Calculations on MnP-type NiSi (001) in Pnma, #62 (8.4 Å film) with DFT (PBE) yield a mean nearest-neighbour distance of 2.278 Å, a slab thickness d between the centres of the outermost atoms of 6.937 Å and a closest atom–atom distance of 2.243 Å.
With DFT (PBEsol), we obtain for a two-dimensional crystal of SnPtS2Se2 in Pm, #6 (3 layers) (remark: doubtful: it includes the strain energy of another functional's geometry) an energy of cleavage of 0.16 J/m².
Calculations on hexagonal close-packed Ni (10-10) (10.6 Å film) with vdW-DF-cx yield a mean density of states in a window of roughly ±0.2 eV centred on EF of 1.890 states/eV per atom, a DOS spin polarization near EF of -82.51 % and a largest local magnetic moment (spin contribution) of 0.693 Bohr magnetons.
Calculations on CrZrN2 in P4/mmm with MACE-MPA-0 (machine-learned potential) yield a single-crystal elastic constant C44 of 72.83 GPa.